DFT (r2SCAN) gives a neutral Ge-on-Sn antisite defect in ordered Si0.5Ge0.375Sn0.125 (Pmm2) (32-atom supercell) a theoretical width of the largest electronic gap close to E_F of 0.677 eV and a theoretical energy separation between the highest filled and lowest empty states of 0.677 eV.
DFT (PBEsol) gives the (100) surface of Hf2In4Ga (P4/mbm) (5.0 Å film) a work function φ of 4.25 eV.
r²SCAN+rVV10 gives Ni6V6O19Cl2 (P1) (distant pair) (remark: doubtful: it includes the strain energy of another functional's geometry) a pair interaction energy (negative = attractive) of -0.220 eV.
DFT (r2SCAN) predicts that Ge incorporated on the As sublattice in CuAsSe (Pnma) (substituted fraction x = 1/8) has a ΔE_sub of -0.19 eV.
hybrid DFT (HSE06) gives ordered CoGa0.5Al0.5 (110) (Fm-3m) (thickness t = 10.0 Å) (remark: doubtful: it includes the strain energy of another functional's geometry) a surface energy σ of 2.16 J/m^2.
MN15-L gives N incorporated on the O sublattice (4-fold site) in BaTiAs2O8 (P-3) (substituted fraction x = 1/24) a total spin moment per cell of 1 μ_B and a largest atomic spin magnetic moment of 0.638 μ_B.
DFT (r2SCAN) predicts that Ba2SiSe3S2 (Cm) has an electron band mass of 1.30 m0.
DFT (PBEsol) gives CsPdTe (010) (C2/m) (thickness t = 9.1 Å) a surface energy σ of 0.62 J/m^2.
HISS predicts that AuInTe2 (Pccm) has an electron band mass of 0.28 m0.
SevenNet-0 (machine-learned potential) gives Hf substituting for Ti (site 1 of 2) in Ti2VMoC4 (R3m) (1 in 8) (remark: doubtful: the cells may differ in a second way, such as a distortion that only some of them made, so their differences needn't come from the stated change) a ΔE_sub of 0.00 eV.
vdW-DF2 predicts that Nb2Ru (11-20) (P-3m1) (thickness t = 9.0 Å) (remark: doubtful: it includes the strain energy of another functional's geometry) has a surface energy σ of 2.00 J/m^2.
HSE03 predicts that Mg3YSc3 (0001) (P6_3/m) (thickness t = 13.1 Å) has a work function φ of 3.74 eV.
WC gives a neutral Ge-on-Sn antisite defect in SnGe6 (P-1) (28-site supercell, μ_Ge at the Ge-rich limit) (remark: doubtful: it includes the strain energy of another functional's geometry) an E_form of 0.06 eV.
DFT-LDA predicts that Ge substituting for P (site 2 of 2) in GaAl5P3Sb3 (Pmm2) (1 in 6) (remark: doubtful: it includes the strain energy of another functional's geometry) has a ΔE_sub of 1.55 eV.
hybrid DFT (HSE06) gives Sc3CoCu2 (010) (Cmmm) (thickness t = 13.4 Å) (remark: doubtful) a largest atomic spin magnetic moment of 1.552 μ_B.
r²SCAN+D3(BJ)+SOC predicts that LaYSb (P4/nmm) has an average DOS within approximately ±0.4 eV of the Fermi level of 0.906 states/eV per atom.